[DFT (PBE)] Li5NCl2 (R-3m): calculated widest gap near the Fermi level = 2.024 eV, calculated gap between filled and empty levels = 2.024 eV
[DFT (r2SCAN)] GeSi2 (Imm2), neutral H interstitial, 30-atom cell, Si-rich: formation energy = 1.70 eV